Within r²SCAN, Cd2SeTe (P-4m2) (+3% axial strain in the [100] direction) is found to have a softest optical mode frequency at q = 0 (negative if unstable) of 38.59 1/cm.